Simulation summary

Task: estimate the DFT-PBE result for orthorhombic CuGaSSe [I212121].
Answer: unit-cell edge length a 5.517 angstrom, b 5.555 angstrom and c-axis lattice parameter 10.99 angstrom

Q: What does MACE-MPA-0 (machine-learned potential) give for orthorhombic TiVO4(100) [Pmn21] (3.7 Å thick)?
A: The surface energy is 0.4 J/m2.

Task: estimate the DFT-PBEsol result for a (110) film of boron phosphide (ca. 10 Å thick).
Answer: E_vac − E_VBM 5.6 eV

Task: estimate the DFT (r2SCAN) result for a neutral C interstitial in NiAl7 [C2/m] (32-atom cell, from the pure elements) (remark: doubtful: it includes the strain energy of another functional's geometry).
Answer: E_form 1.3 eV

Task: estimate the hybrid DFT (HSE06) result for a sheet of monoclinic ZnTiAs2S8 [C2] (1L nanosheet).
Answer: calculated electronic band gap 1.4 eV

Task: estimate the hybrid DFT (HSE06) result for tetragonal ordered Sc0.5Al0.5N(110) [P4/mmm] (4.3 Å thick).
Answer: calculated electronic band gap 2.0 eV

Task: estimate the revPBE result for the (11-20) surface of w-BN [P63mc] (7.7 Å film).
Answer: E_vac − E_VBM 6.5 eV

Task: estimate the HSE06@PBE result for rhombohedral ZnPO3 [R3].
Answer: calculated electronic band gap 3.0 eV

Task: estimate the DFT-PBE result for monoclinic CoNiSi4(100) [C2/m] (18.6 Å thick).
Answer: calculated electronic band gap 0.0 eV

In the lab, FeSi (P213) shows a formation enthalpy of -78.659 kJ/mol (298 K).
Q: What does DFT-PBE give for naquite (iron monosilicide) (remark: doubtful: it includes the strain energy of another functional's geometry)?
A: The formation energy per atom is -0.4 eV atom⁻¹.

Task: estimate the revPBE+D3(BJ) result for rock-salt LuBi [Fm-3m].
Answer: DOS near E_F (about ±0.2 eV) 0.141 states/eV per atom

Q: What does SevenNet-l3i5 (machine-learned potential) give for triclinic GeC3Si16 [P1]?
A: The longitudinal wave velocity of the polycrystalline aggregate is 7.661 km/s, the transverse acoustic velocity v_T in polycrystalline form is 4.038 km/s and the Θ_D (elastic) is 521.4 K.

Task: estimate the DFT-PBE result for rhombohedral NaLaOSe [R3m] (remark: doubtful: the cell is unstable against strain in DFT).
Answer: C11 94.69 GPa, C12 47.77 GPa, C13 11.98 GPa, C33 34.15 GPa, C44 2.57 GPa and arithmetic mean of the Voigt and Reuss shear moduli 22.85 GPa

Task: estimate the WC result for B27 titanium monosilicide(010) (11.0 Å thick).
Answer: DOS near E_F (about ±0.2 eV) 0.576 states/eV per atom

In the lab, bulk NiAl (CsCl structure, Pm-3m) shows a band gap of 0 eV (metallic, no gap).
Q: What does DFT (r2SCAN) give for rhombohedral nickel monoaluminide(10-10) [R-3m] (5.5 Å thick)?
A: The calculated electronic band gap is 0.0 eV.

Task: estimate the PET-OMat-S (machine-learned potential) result for L12 scandium trialuminide(111) (11.8 Å thick).
Answer: surface energy 1.1 J/m2